Task: estimate the DFT-PBEsol result for TaAl (#11).
Answer: bulk modulus 163 GPa

Task: estimate the PET-MAD-S 1.6+D3(BJ) (machine-learned potential) result for Li3TaSSe3 (R3m).
Answer: bulk modulus 11 GPa

Q: What does PET-OMAD-S (machine-learned potential) give for PdAl₂Se₄ (#121)?
A: The bulk modulus is 36 GPa.

Q: What does DFT-PBEsol give for Sc₂GeTe (#194)?
A: The bulk modulus is 75 GPa.